Calculated properties

crystal  case  method  remark  highest energy on the proposed pathway, relative to the vapor-phase reactant [eV]
elementary step SiFI3* → SiFI2* + I* on the Si-terminated (210) surface of HfSi (cell with b < c < a)  -  optB88-vdW//rev-vdW-DF2  the same calculation in rev-vdW-DF2 missed its lab check; it probably has a faster way to split; no saddle, as the path falls straight to the products  -2.78
surface reaction SiH2I2* → SiHI2* + H* over MnP-structured RhSi(011), Si-terminated, axes b < a < c, with a preadsorbed Cl density of 8.8 per nm²  lateral cell area: 1.58 nm²  rev-vdW-DF2  this method missed its lab check on clean surfaces' barriers; any barrier to entering the layer is left out; no saddle, and the path may rise further  -0.21
O3* → O2* + O* on Ru(10-15) with 1.2 2,4-dimethylpentadienyl ligands per nm² preadsorbed  1.69 nm² cell, dmpd: 2,4-dimethylpentadienyl  RPBE//rev-vdW-DF2  no saddle was found on the path  -3.35
reaction AlH3(N(CH3)3)* → AlH3* + N(CH3)3* on Al-terminated θ-CuAl2(001) precovered with 2.2 hfac per nm²  1.83 nm² cell, hfac: hexafluoroacetylacetonate  RPBE//rev-vdW-DF2  the layer has a lower arrangement that the search missed; the surface itself rearranges; counts from the reactant's rearranged layer; the search may have missed a lower arrangement of the layer; no saddle, and the path may rise further  -0.11